Calculated properties

- gas-phase dissociative ionization e⁻ + AlMe2(SMe) → AlMe2⁺ + SMe + 2 e⁻: r2SCAN-D4//ωB97X-D3(BJ) (remark: not checked against measurements) 0 K thermochemical limit for the reaction 10.04 eV
- SiCl on Si-terminated t-WSi2(112), lateral cell area: 1.24 nm²: optB88-vdW//rev-vdW-DF2 (remark: not checked against measurements; the surface itself rearranges; may be far too high, as forms that rebuild the surface were set aside) average formation energy per adsorbate at a coverage of 4.8 nm⁻², relative to gas-phase SiH4, HCl and H2 -1.24 eV